First-principles data

At the r²SCAN+rVV10 level, the reaction O-H* + GaMe3 → O-GaMe2* + CH4 (GaMe3 = trimethylgallium) at a full inhibitor layer of aniline (bound by aniline + OH* → C6H6N* + H2O; 4.2 per nm²), less one molecule per cell, on a-HfO₂ with a surface OH coverage of 6.7 per nm² (supercell area of 1.19 nm²) (remark: one patch of a glass that a learned potential made) shows a reacting H-C distance at the transition state of 1.39 Å, a reacting Ga-O distance at the transition state of 2.04 Å, a reacting O-H distance at the transition state of 1.24 Å and a reacting Ga-C distance at the transition state of 2.18 Å.